Computed values

Calculations on cleavage through a sheet of Bi on Cu sites in the (111) plane of Cu in Fm-3m (6.03 Bi per nm² or 1 per 3 primitive cells of the plane, neutral cell, cut between atomic planes 2.06 Å apart, with Bi on the relaxed surface after cleaving) with r²SCAN yield a workfunction (of the face with Bi) of 3.98 eV. Calculations on a Pt(301) slab in Fm-3m, cubic (unreconstructed (100) vicinal) with r2SCAN+rVV10 on rescaled PBEsol geometries (remark: not checked against measurements) yield a workfunction of 5.54 eV. Experimentally, Pt (Fm-3m) has a work function of 5.7 eV.